With PBEsol on HSE06 geometries, we obtain for the Hf-Zn pair ($\mathrm{Hf_{Al}}$–$\mathrm{Zn_{Al}}$) in wurtzite AlN (charge -1, spin 1/2, about Cs symmetry, nucleus: Al with 4 N at 1.87 to 1.90 Å, 5.28 Å from the atom with the most spin) a ²⁷Al C$_Q$ of 1.86 MHz and a N↑ − N↓ in the atom's Voronoi cell of 0.009 electrons.
Calculations on the Ga-vacancy pair ($\mathrm{Ga_{Al}}$–$\mathrm{V_{O}}$) in alpha-Al$_2$O$_3$ (charge +1, spin 1/2, about C1 symmetry, nucleus: Al with 5 O at 1.78 to 1.96 Å, 2.88 Å from the atom with the most spin) with DD-PBE0 on HSE06 geometries (remark: this charge is never the stable one) yield a ²⁷Al C$_Q$ of 5.66 MHz and a N↑ − N↓ in the atom's Voronoi cell of 0.078 electrons.